Computed values

Compound, Symmetry, Case, Method, Remark, Result
ScCuAl4Ge2, R-3m, -, PET-MAD-S 1.6 (machine-learned potential), -, volume 18 Å^3/atom
SrCo2NiF8, P2/m, -, HISS, not the ground state, calculated band gap 6.3 eV
SrAu2Ga2, P4/nmm, -, LDA, -, "near-Fermi-level density of states (DOS, window half-width ≈ 0.2 eV) 0.433 states/eV per atom"
Fe1 Ni1 Pt2, "P4/mmm, tetragonal", -, LDA, doubtful: it includes the strain energy of another functional's geometry, E_form -0.1 eV atom⁻¹
Al1 In1 Se2, "I-42d, tetragonal", at 2 GPa, PBEsol, -, directionally averaged hole effective mass (harmonic mean) 0.401 m_0
As1 B3 In2 N4, "Imm2, orthorhombic", "+4.5% biaxial strain in the (001) plane, other dimensions held", r²SCAN+D3(BJ), -, mean NN distance 1.786 Å; shortest In nearest-neighbour distance 2.083 Å; longest In–neighbour distance in the first coordination sphere 2.228 Å
Br1 F1 Rb1, "I4/mmm, tetragonal", -, HSE06, -, ρ 3.696 g cm⁻³; mean NN distance 2.542 Å; a-axis lattice constant 4.088 Å; lattice parameter c 19.83 Å; avg. NN distance at the Br site (2 neighbors) 2.427 Å
Au2GaSn2, Cmc21, +1.2% uniaxial strain along [010], MACE-MPA-0 (machine-learned potential), -, volume 25 Å^3/atom
MgSn5O6, P4mm, -2% biaxial strain in the (001) plane, MACE-MPA-0+D3(BJ) (machine-learned potential), -, energy relative to the unstrained structure 6.894 meV per atom; mean in-plane normal stress in the tension-positive convention -3.150 GPa
Ga1 La1 Y3 Zn3, "R-3m, rhombohedral", R-3m order with 50% unlike pairs, HSE06, -, "near-Fermi-level density of states (DOS, window half-width ≈ 0.4 eV) 0.647 states/eV per atom"
Al3 Ga1 Nb2, "R-3m, rhombohedral", -, r²SCAN+SOC, -, volume 16 Å^3/atom
Al1 Cr1 Hf4 N2, "P-6m2, hexagonal", -, r2SCAN, doubtful, "near-Fermi-level density of states (DOS, window half-width ≈ 0.2 eV) 1.031 states/eV per atom"